{"compound": "RbCuPaSe3", "space_group": "Cmcm", "method": "r²SCAN+rVV10", "effective hole mass parallel to a [m_0]": 28}
{"compound": "triclinic Sr4BiPt4O11", "space_group": "P-1, #2", "method": "r2SCAN", "effective electron mass at 11° to the b* axis [m_0]": 0.72, "electron effective mass in a direction tilted 2 degrees from the a axis [m_0]": 2.7, "electron effective mass along a direction 11° from [001] [m_0]": 5.0}
{"compound": "CaMgNi2In4", "space_group": "Amm2", "method": "r2SCAN", "partial DOS of Ca 3d states at EF per eV and Ca atom": 0.28, "partial DOS of Ni 3d states at EF per eV and Ni atom": 0.45, "partial DOS of In 5s states at EF per eV and In atom": 0.045, "partial DOS of In 5p states at EF per eV and In atom": 0.37}
{"compound": "rhombohedral KDyS2", "space_group": "R-3m, #166", "method": "r²SCAN+rVV10", "bulk elastic modulus [GPa]": 50}
{"compound": "trigonal LaPt2ZnGa2", "space_group": "P-3m1, #164", "method": "r2SCAN", "real dielectric function ε1(633 nm)": -2.5, "imaginary part of the dielectric function at 633 nm": 14}
{"compound": "rhombohedral Y2NiRu3", "space_group": "R-3m, #166", "method": "r2SCAN", "energy width ΔE of the hyperbolic window [eV]": 0.00, "mean imaginary part of the interband dielectric function from 800 to 2500 nm": 64}
{"compound": "triclinic C3H9ClN4O7", "space_group": "P-1, #2", "method": "r²SCAN+rVV10", "stiffness coefficient c44 [GPa]": 7.9, "stiffness coefficient c55 [GPa]": 6.7, "stiffness coefficient c66 [GPa]": 6.6, "stiffness coefficient c14 [GPa]": -1.6, "stiffness coefficient c15 [GPa]": -1.2, "stiffness coefficient c16 [GPa]": -2.7}
{"compound": "trigonal BaZnBe2(BO3)2F2", "space_group": "P-3, #147", "method": "r2SCAN", "electron eff. mass (ab plane) [m_0]": 0.59, "me* along c [m_0]": 0.69}
{"compound": "tetragonal CaMgSe2", "space_group": "P4/mmm, #123", "method": "r2SCAN", "energy separation ΔE to the next valence band [eV]": 0.00}
{"compound": "triclinic Mn5Fe4O12", "space_group": "P-1, #2", "method": "r²SCAN+U shifted to the HSE06 gap", "refractive index for 589 nm light polarised at an angle of 31° to the b-axis": 2.71, "principal index of refraction at λ = 589 nm with vibration direction 36° from c": 2.76, "RI at 589 nm (vibration direction 17° from a)": 2.86}
{"compound": "hexagonal iridium(VI) oxide", "space_group": "P6_322, #182", "method": "r2SCAN", "total DOS at the Fermi energy calculated with SOC [per eV per atom]": 0.57, "cohesive energy per atom with spin-orbit coupling (SOC) [eV atom⁻¹]": 4.37}
{"compound": "triclinic Ba2Cu2RhF12", "space_group": "P-1, #2", "method": "r²SCAN+U", "Bader partial charge averaged over Ba sites [e]": 1.78, "Bader partial charge averaged over Cu sites [e]": 1.44, "Bader partial charge averaged over Rh sites [e]": 2.00, "Bader partial charge averaged over F sites [e]": -0.70}